Simulation summary

When Au3In (Pmmn) (+1.5% biaxial strain in the (001) plane, other dimensions held) is calculated with MACE-MPA-0 (machine-learned potential), the lowest Γ-point phonon frequency excluding acoustic modes (imaginary reported as negative) is 27.00 cm^-1.
We ran PET-MAD-S 1.6 (machine-learned potential) on Pd$_3$YMg$_2$ (P4/mmm) and found that its lowest Γ-point phonon frequency excluding acoustic modes (imaginary reported as negative) is 73.88 cm^-1.